First-principles data

NiMn2(PO4)3 (C2, No. 5) by r2SCAN+U (remark: without LO-TO splitting) => highest-frequency Γ mode without LO–TO splitting 1223 cm⁻¹
NH4V(HPO3)2 (Cmc21) by r2SCAN+U+rVV10 (remark: without LO-TO splitting) => highest-frequency Γ mode without LO–TO splitting 3535 cm⁻¹
thiospinel Co2MnS4 by r2SCAN meta-GGA (remark: without LO-TO splitting) => highest-frequency Γ mode without LO–TO splitting 399 cm⁻¹
AgRhF4 (C2/c, No. 15) by r2SCAN meta-GGA (remark: without LO-TO splitting) => highest-frequency Γ mode without LO–TO splitting 553 cm⁻¹
Sr3Cu2Zn2As4 (P-3m1, No. 164) by r2SCAN meta-GGA (remark: without LO-TO splitting) => highest-frequency Γ mode without LO–TO splitting 202 cm⁻¹
Ni(H2PO4)2·2H2O (P21/c, No. 14) by r2SCAN+U+rVV10 (remark: without LO-TO splitting) => highest-frequency Γ mode without LO–TO splitting 3385 cm⁻¹
CaScRuO6 (P-31c, No. 163) by r2SCAN meta-GGA (remark: without LO-TO splitting) => highest-frequency Γ mode without LO–TO splitting 723 cm⁻¹
DyMoO4Cl (C2/m, No. 12) by r2SCAN meta-GGA (remark: without LO-TO splitting) => highest-frequency Γ mode without LO–TO splitting 970 cm⁻¹
Ag6ZnF8 (R-3, No. 148) by r2SCAN meta-GGA (remark: without LO-TO splitting) => highest-frequency Γ mode without LO–TO splitting 424 cm⁻¹
Sr2InMoO6 (P21/c, No. 14) by r2SCAN+U (remark: without LO-TO splitting) => highest-frequency Γ mode without LO–TO splitting 784 cm⁻¹
CsMnO4 (Pnma, No. 62) by r2SCAN meta-GGA (remark: without LO-TO splitting) => highest-frequency Γ mode without LO–TO splitting 1018 cm⁻¹
Y2Ag2Se3S (Cm) by r2SCAN meta-GGA (remark: without LO-TO splitting) => highest-frequency Γ mode without LO–TO splitting 267 cm⁻¹